[r2SCAN meta-GGA] TlGeBiI6 (P312, No. 149): electron effective mass = 0.43 m_e